Computed values

BaB2O4 in Pbcn was studied in DFT-r2SCAN, where its bulk over shear modulus equals 2.16, its longitudinal sound speed equals 5.34 km/s, its transverse sound speed equals 2.85 km/s, its mean sound speed equals 3.19 km/s, its Debye temperature equals 393 K and its minimum lattice thermal conductivity equals 1.1 W/(m K).
Ca2FePdO6 in C2/m was studied in r2SCAN+U, where its largest spin moment within a sphere equals 3.60 μB.
orthorhombic Ni14RhZn in #38 was studied in DFT-r2SCAN, where its site moments (Rh) equals 0.55 μB and its site moments (Zn) equals -0.04 μB.
orthorhombic Rb2PdCl3F in #38 was studied in r2SCAN+rVV10 shifted to the HSE06 gap, where its refractive index at long wavelengths equals 1.70, its electronic permittivity equals 2.88, its refractive index at 589 nm equals 1.73, its birefringence at long wavelengths equals 0.197, its birefringence at 589 nm equals 0.227 and its Abbe number equals 28.
Within DFT-r2SCAN, tetragonal FeNi12Sn3 in #123 is found to have a volume of 12.1 Å³/atom.
tetragonal Ra2YUO6 in #87 was studied in r2SCAN+U, where its electrons per atom (filled shells, Y 4d) equals 1.3, its band centre from the valence band top (filled shells, Y 4d) equals -3.41 eV, its electrons per atom (filled shells, U 6d) equals 1.8, its band centre from the valence band top (filled shells, U 6d) equals -3.79 eV, its electrons per atom (filled shells, U 5f) equals 2.6 and its band centre from the valence band top (filled shells, U 5f) equals -1.60 eV.
Within r2SCAN+rVV10, monoclinic C14H4N2O8Pb2 in #15 is found to have a mean Bader charge (Pb) of 1.48 e, a mean Bader charge (C) of 0.66 e, a mean Bader charge (O) of -1.26 e, a mean Bader charge (N) of -1.33 e and a mean Bader charge (H) of 0.14 e.
rhombohedral Mg3Zn8Ga in #160 was studied in DFT-r2SCAN, where its absorption of a small sphere in water (400 to 700 nm) equals 5.3 μm²/μm³ and its absorption of a small sphere in water (700 to 1350 nm) equals 1.5 μm²/μm³.
orthorhombic UO2I in #63 was studied in r2SCAN+rVV10, where its net magnetic moment equals 0.00 μB/atom.
Within r2SCAN with spin–orbit coupling, trigonal HfP2O6F2 in #164 is found to have a r2SCAN gap with the coupling of 5.46 eV.
tetragonal NaAg2Cd4 in #139 was studied in DFT-r2SCAN, where its field gradient Vzz (Na) equals -0.05 ×10²¹ V/m², its field gradient's asymmetry (Na) equals 0.00, its quadrupole coupling size (Na) equals 0.127 MHz, its highest NQR line (Na) equals 0.064 MHz, its field gradient Vzz (Ag) equals -4.10 ×10²¹ V/m² and its field gradient's asymmetry (Ag) equals 0.00.
chalcopyrite GaAlAs2 in I-42d was studied in DFT-r2SCAN, where its mean Bader charge (Ga) equals 0.78 e, its mean Bader charge (Al) equals 2.08 e and its mean Bader charge (As) equals -1.43 e.
Within r2SCAN+rVV10, orthorhombic BaYAuSe3 in #63 is found to have a mean Bader charge (Ba) of 1.45 e, a mean Bader charge (Y) of 1.96 e, a mean Bader charge (Au) of -0.24 e and a mean Bader charge (Se) of -1.06 e.
Within DFT-HSE06, cubic LaCrF6 in #225 is found to have a calculated least direct gap of 6.01 eV.
tetragonal Zr4AlGe in #97 was studied in DFT-r2SCAN, where its interband ε2 (0.5 eV) equals 76, its interband ε2 (0.75 eV) equals 42, its interband ε2 (1 eV) equals 33, its interband ε2 (1.25 eV) equals 22, its interband ε2 (1.5 eV) equals 18 and its interband ε2 (2 eV) equals 17.
monoclinic Cs2Ac2NpS6 in #12 was studied in r2SCAN+rVV10 shifted to the HSE06 gap, where its refractive index at long wavelengths equals 2.02, its electronic permittivity equals 4.10, its refractive index at 589 nm equals 2.10, its birefringence at long wavelengths equals 0.116, its birefringence at 589 nm equals 0.141 and its Abbe number equals 17.